Computed values

* CaGeP2O8 (C2/c), Si substituting for Ge, 1 in 4: PET-OMat-S+D3(BJ) (machine-learned potential) substitutional energy -2.95 eV
* Ca5 P8 (C2/m), K replacing Ca (site 1 of 3), 1 out of 10: PET-OMat-S (machine-learned potential) substitutional energy 2.29 eV
* B2 PdIn, Ti replacing In, 1 out of 16: DFT (PBEsol) substitutional energy -0.11 eV
* greenockite (cadmium sulfide), Re replacing Cd, 1 out of 18: DFT (PBEsol) (remark: doubtful) substitutional energy 4.17 eV
* Bi2 Ge1 O5 (Cm), As replacing O (site 3 of 4), 1 out of 20: DFT (LDA) (remark: doubtful: it includes the strain energy of another functional's geometry) substitutional energy 5.16 eV
* YB<sub>6</sub> (yttrium hexaboride) (Pm-3m), Ba replacing Y, 1 out of 4: hybrid DFT (HSE06) substitutional energy -0.12 eV
* Al2 C2 Cr1 Nb3 (P3m1), In replacing Al (15-fold site), 1 out of 8: hybrid DFT (HSE06) substitutional energy 0.67 eV
* L12 Fe3Pt (Pm-3m), Ru substituting for Pt, 1 in 8: BEEF-vdW substitutional energy 1.37 eV
* Ga2 Mg1 Te4 (I-4), Cd replacing Mg, 1 out of 5: hybrid DFT (HSE06) substitutional energy 0.80 eV
* B2 PdAl (Pm-3m), Hg substituting for Al, 1 in 16: PET-MAD-S 1.6 (machine-learned potential) substitutional energy 1.53 eV
* Pd12 W1 (Im-3), Au replacing Pd, 1 out of 24: SOGGA (remark: doubtful: it includes the strain energy of another functional's geometry) substitutional energy -0.04 eV
* Cd1 Hg2 Mg1 Te4 (R3m), Al replacing Cd, 1 out of 4: DFT (r2SCAN) (remark: doubtful) substitutional energy 0.77 eV
* β-aluminum titanate, Ru replacing Al, 1 out of 12: BEEF-vdW (remark: doubtful: it includes the strain energy of another functional's geometry) substitutional energy 6.77 eV
* wurtzite AlN (P63mc), V substituting for Al, 1 in 36: r2SCAN+rVV10 (remark: doubtful: it includes the strain energy of another functional's geometry) substitutional energy 2.15 eV
* delafossite PdCoO<sub>2</sub> (R-3m), As replacing O, 1 out of 14: DFT (PBEsol) substitutional energy 4.37 eV
* Sr<sub>3</sub>V<sub>2</sub>O<sub>8</sub> (strontium orthovanadate) (R-3m), Nb replacing Sr (10-fold site), 1 out of 6: DFT (r2SCAN) substitutional energy 5.80 eV
* Co2 Fe4 Ni5 Pt5 (Amm2), Pd replacing Pt (next to 2 Co, 4 Fe, 2 Ni and 4 Pt), 1 out of 10: DFT (r2SCAN) substitutional energy 0.30 eV
* rhombohedral aluminum carbide (R-3m), F replacing C (6-fold site), 1 out of 21: r2SCAN+D3(BJ)-ATM substitutional energy -0.62 eV
* Ag2 O4 Si1 Zn1 (Pc), Hg replacing Zn, 1 out of 4: SevenNet-l3i5 (machine-learned potential) substitutional energy 2.72 eV
* C1 N1 Nb1 Ti1 (C2/m), Sn replacing Ti (next to 5 C and 1 N), 1 out of 12: hybrid DFT (HSE06) (remark: doubtful: it includes the strain energy of another functional's geometry) substitutional energy 6.85 eV
* L12 Pt3Ag (Pm-3m), Y substituting for Ag, 1 in 8: r2SCAN+SOC substitutional energy -3.88 eV
* Ge1 La3 Pt3 (P-1), Zn replacing Ge, 1 out of 4: DFT (PBEsol) substitutional energy 0.55 eV
* Ge6 Nb2 Ta1 (C222), Hf replacing Ta, 1 out of 4: DFT (PBEsol) substitutional energy -0.69 eV
* Ti4IrAu (P4/mmm), Pt substituting for Ir, 1 in 4: PET-MAD-S 1.6 (machine-learned potential) substitutional energy 0.15 eV